We ran transition-state theory on PBEsol on a single Co adatom at a square-microfacet (A-type) step on the Pt(111) surface (remark: the same calculation in r2SCAN+rVV10 missed its lab check on barriers) and found that its rate per path of hopping along the step's foot (25 °C) is 0.030 s⁻¹, its rate per path of hopping along the step's foot (100 °C) is 23 s⁻¹, its rate per path of hopping along the step's foot (250 °C) is 44000 s⁻¹ and its rate per path of hopping along the step's foot (400 °C) is 2.9e+06 s⁻¹.
When a single Ni adatom at a B step (with a triangular microfacet) of Mg(0001) is calculated with transition-state theory on r2SCAN+rVV10 (remark: this method missed its lab check on barriers; the adatom is metastable, as it's lower once it enters or rearranges the surface), the rate per path of hopping along the step's foot (25 °C) is 7e+07 s⁻¹, the rate per path of hopping along the step's foot (100 °C) is 5.8e+08 s⁻¹, the rate per path of hopping along the step's foot (250 °C) is 6.5e+09 s⁻¹ and the rate per path of hopping along the step's foot (400 °C) is 2.5e+10 s⁻¹.
When a single Al adatom at a square-microfacet (A-type) step on the Os(0001) surface is calculated with transition-state theory on PBEsol with r2SCAN+rVV10's prefactor (remark: the same calculation in r2SCAN+rVV10 missed its lab check on barriers), the rate per path of hopping along the step's foot (25 °C) is 0.14 s⁻¹, the rate per path of hopping along the step's foot (100 °C) is 78 s⁻¹, the rate per path of hopping along the step's foot (250 °C) is 110000 s⁻¹ and the rate per path of hopping along the step's foot (400 °C) is 6e+06 s⁻¹.
We ran transition-state theory on RPBE with r2SCAN+rVV10's prefactor on a single Mn adatom at a square-microfacet (A-type) step on the Ag(111) surface (remark: the same calculation in r2SCAN+rVV10 missed its lab check on barriers; the adatom is metastable, as it's lower once it enters or rearranges the surface) and found that its rate per path of hopping along the step's foot (25 °C) is 3.3e+07 s⁻¹, its rate per path of hopping along the step's foot (100 °C) is 3.4e+08 s⁻¹, its rate per path of hopping along the step's foot (250 °C) is 4.8e+09 s⁻¹ and its rate per path of hopping along the step's foot (400 °C) is 2.1e+10 s⁻¹.